We ran r²SCAN+rVV10 on ZrBr4 on α-cristobalite SiO2(101) with 4.9 single silanols per nm² (undissociated, 0.61 molecules/nm²) and found that its closest bonding distance of adsorbate Zr to surface O is 2.33 Å, its O-H(surf)···Br hydrogen bond length (shortest, H···Br) is 2.53 Å and its largest-magnitude change in Br-Zr bond length on adsorption (signed) is 0.111 Å.